Crystal & Space group & System & Theory & Remark & Result \\
\hline
Ta$_{2}$AuAl & P4mm, no. 99 & (110) surface, slab thickness = 10.1 Å & r2SCAN & - & average nearest-neighbor distance 2.734 Å; height difference between the highest and lowest nuclei in the film 8.260 Å; minimum atomic pair distance r$_{min}$ 2.675 Å \\
Li2CN2 & I4/mmm & - & PBEsol & - & formation enthalpy -0.72 eV per atom \\
In$_{2}$HgTe$_{2}$ & P$\bar{1}$, no. 2 & substitutional lead impurity at the indium site (next to 2 Hg and 4 Te), on 1 of 12 sublattice sites & PBEsol & - & substitution energy E$_{sub}$ 0.09 eV \\
γ′-GaSe & R$\bar{3}$m, no. 166 & freestanding sheet, 3 layers thick & PET-OMAD-S+D3(BJ) (machine-learned potential) & - & cleavage energy 0.50 J m⁻² \\
Cu5Al4 & I4/mmm & - & HISS & - & computed E$_{g}$ 0.00 eV \\
Hf$_{2}$NbVN$_{4}$ & Cm, no. 8 & (010) surface, slab thickness = 7.8 Å & r2SCAN & - & surface formation energy 2.70 J m⁻² \\
Sc6Sb5Se & C2/m & (010) surface, 12.2 Å film & r2SCAN & - & density of states within about 0.2 eV of the Fermi energy 0.392 states/eV per atom \\
TlAuI$_{6}$ & C2/m, no. 12 & (100) surface, slab thickness = 7.2 Å & r2SCAN & - & surface formation energy 0.18 J m⁻² \\
Mg$_{3}$Ga$_{2}$GeO$_{8}$ & Cm, no. 8 & neutral gallium vacancy (site 1 of 2), 28-site supercell, all Δμ = 0 relative to the elemental phases & PBEsol & - & formation energy E$_{f}$ 8.86 eV \\
Ba$_{3}$LiZn$_{2}$Cd$_{3}$Ga$_{6}$ & C2, no. 5 & - & r2SCAN & - & D$_{calc}$ 6.055 g/cm³; average nearest-neighbor distance 2.848 Å; a-axis length 6.474 Å; b lattice parameter 11.34 Å; cell length c 10.20 Å; conventional-cell β 107.1 ° \\
CdZn3S4 & R3m & neutral Zn vacancy (site 1 of 3), 32-atom cell, from the pure elements & r2SCAN+D3(BJ)-ATM & doubtful & formation energy E$_{f}$ 4.50 eV \\
Ca4PdAu2Ag & R-3m & (11-20) surface, 10.1 Å film & PBEsol & - & E$_{vac}$ − E$_{F}$ 2.82 eV \\
TiMn2Al & P4/mmm & neutral Ti-on-Al antisite, 32-atom cell & PBEsol+DMFT & - & largest screened d-shell local moment in the paramagnetic phase 1.589 μB; instantaneous d-shell moment (maximum over sites) 2.448 μB \\
Sc$_{5}$Al$_{3}$ & P4/mmm, no. 123 & neutral aluminum vacancy (site 2 of 2), 32-atom supercell, Sc-rich conditions & r2SCAN+rVV10 & doubtful: it includes the strain energy of another functional's geometry & formation energy E$_{f}$ 1.47 eV \\
Rh2NiGa3 & P4/mmm & neutral Rh-on-Ni antisite, 24-atom cell, from the pure elements & HSE06 & doubtful: it includes the strain energy of another functional's geometry & formation energy E$_{f}$ -0.84 eV \\
breyite (CaSiO$_{3}$) & P$\bar{1}$, no. 2 & substitutional scandium impurity at the calcium site (site 1 of 3), on 1 of 6 sublattice sites & SevenNet-0 (machine-learned potential) & - & substitution energy E$_{sub}$ 0.30 eV \\